[ωB97M-V without VV10//ωB97X-D3(BJ)] gaseous InEt2Cl, name: chlorodiethylindium: dipole moment = 3.72 D
[scalar-relativistic r2SCAN] isolated neutral Li–Y diatomic system, lowest state identified, negative values mean the yttrium end is negative: dipole moment (0.35 Å apart) = 0.31 D, dipole moment (0.4 Å apart) = 0.29 D, dipole moment (0.45 Å apart) = -0.03 D, dipole moment (0.5 Å apart) = 0.18 D, dipole moment (0.6 Å apart) = 2.05 D, dipole moment (0.7 Å apart) = 2.81 D
[scalar-relativistic r2SCAN] an isolated pair of neutral Y and Te atoms, lowest electronic state found, positive if the Te end is positive: dipole moment (0.8 Å apart) = -3.29 D, dipole moment (0.9 Å apart) = -3.48 D, dipole moment (1 Å apart) = -3.62 D, dipole moment (1.1 Å apart) = -3.46 D, dipole moment (1.2 Å apart) = -0.59 D, dipole moment (1.3 Å apart) = -0.98 D
[rev-vdW-DF2] gaseous Mo(C5H12N2S)(CO)5 (C5H12N2S has SMILES CN(C)C(=S)N(C)C), from the crystal with space group P21/c, 4 formula units per primitive cell: dipole moment = 10.51 D, lowest harmonic wavenumber = 21 cm-1, mean Mo-C bond length = 2.031 Å, mean Mo-S bond length = 2.609 Å